First-principles data

alpha-Ga2O3 (space group No. 167), -2% uniaxial strain along [0001] / HSE06@PBE / theoretical direct gap Eg,dir: 4.566 eV; vs measured: unstrained Ga2O3 (corundum, R-3c): smallest direct gap = 5.32 eV
LiBiO3 (space group No. 148), on the lattice of LiNbO3 / HSE06@PBE / theoretical direct gap Eg,dir: 3.010 eV; vs measured: unstrained LiBiO3 (Pccn): optical gap = 1.7 eV (diffuse reflectance)
CdZnS2 (space group No. 115), -0.5% biaxial strain in the (110) plane / GLLB-SC / theoretical direct gap Eg,dir: 2.619 eV
Mo4Se7Te (space group No. 8) / rev-vdW-DF2 / theoretical direct gap Eg,dir: 1.066 eV
ScInO3 (space group No. 148), -1% biaxial strain in the (0001) plane / DFT-HSE06 / theoretical direct gap Eg,dir: 4.713 eV
ScTaO4 (space group No. 115) / GW (G₀W₀@PBEsol) / theoretical direct gap Eg,dir: 4.469 eV
Na2HCl (space group No. 166), -2.4% biaxial strain in the (0001) plane / PBE0@PBE / theoretical direct gap Eg,dir: 6.060 eV
In4GaAlN6 (space group No. 156) / PW91 / theoretical direct gap Eg,dir: 0.294 eV